| formula | system | functional | remark | result |
|---|---|---|---|---|
| Ge(100)-(2×1), with one OH and one H on each dimer, and every OH on the same side of the row | B atom (in BCl2; bonded to 2 Cl, and to O of the surface) of the adsorbed product of the step O-H* + BCl3 → O-BCl2* + HCl, coverage 0.78 per nm² | r²SCAN ΔSCF on r²SCAN+rVV10 geometries | its lab check passed, but had no case like this; the product may have lower forms; less sure, as electrons probably drifted into a level that the hole pulls down | EB(B 1s) (adsorbate-free surface E_vac = 0, calibrated to one experimental line) 197.27 eV |
| a-Si3N4 with 4.3 NH2/nm² and 4.3 NH/nm² | B atom (bonded to 3 Cl, and to N of the surface) of intact adsorbed BCl3, surface coverage 0.86 nm⁻² | HSE06 ΔSCF on r²SCAN+rVV10 geometries | its lab check passed, but had no case like this; one small patch, and a learned potential made the glass; the surface is metastable, as it has a lower form | EB(B 1s) (adsorbate-free surface E_vac = 0, calibrated to one experimental line) 196.23 eV |
| adsorbate-free cubic-phase TaN(100) with structural distortion | B atom (in B2H6; bonded to 3 H, and to N and Ta of the surface) of reacted B2H6 (rearranged), surface coverage 0.65 nm⁻² | PBEsol ΔSCF on r²SCAN+rVV10 geometries | its lab check passed, but had no case like this; the thin slab distorts; the surface is metastable, as it has a lower form; the slab is probably too thin, so it may be 0.4 eV off; other products may be lower | boron 1s electron binding energy below the Fermi level after calibration against a single experimental peak 190.80 eV |
| hydroxylated monoclinic ZrO2(-111), with 4.5 bridging OH per nm² | B atom (in B2H6; bonded to 4 H, and to Zr of the surface) of reacted B2H6 (rearranged), coverage 0.75 per nm² | PBEsol ΔSCF on r²SCAN+rVV10 geometries | its lab check passed, but had no case like this; other products may be lower | EB(B 1s) (adsorbate-free surface E_vac = 0, calibrated to one experimental line) 193.58 eV |
| gaseous borane (BH3) | B atom (bonded to 3 H), isolated gas-phase molecule | PBEsol ΔSCF on r²SCAN+rVV10 geometries | - | EB(B 1s) (E_vac = 0, calibrated to one experimental line) 198.19 eV; ΔEB(B 1s) relative to B bound to 3 Cl in BCl3(g) -1.79 eV |
| clean NiAl(110) | B atom (bonded to 3 H, and to 2 Ni and Al of the surface) of intact adsorbed BH3, surface coverage 1.08 nm⁻² | PBEsol ΔSCF on r²SCAN+rVV10 geometries | its lab check passed, but had no case like this | boron 1s electron binding energy below the Fermi level after calibration against a single experimental peak 188.37 eV |
| gaseous trimethoxyborane (B(OMe)3) | B atom (bonded to 3 O), isolated molecule | PBEsol ΔSCF on r²SCAN+rVV10 geometries | - | EB(B 1s) (E_vac = 0, calibrated to one experimental line) 197.83 eV; ΔEB(B 1s) relative to B bound to 3 Cl in BCl3(g) -2.15 eV |
| adsorbate-free Ir(111) | B atom (in BCl2; bonded to 2 Cl, and to 2 Ir of the surface) of the adsorbed product of the step BCl3 → BCl2* + Cl*, surface coverage 0.98 nm⁻² | RPBE ΔSCF on r²SCAN+rVV10 geometries | its lab check passed, but had no case like this; the product may have lower forms | boron 1s electron binding energy below the Fermi level after calibration against a single experimental peak 190.23 eV |